Simulation summary

1. tetragonal potassium sodium cadmium telluride (KNaCdTe2) in #119: PET-OMAD-S (machine-learned potential) lowest optical phonon frequency at Γ (imaginary shown as negative) 50.67 cm-1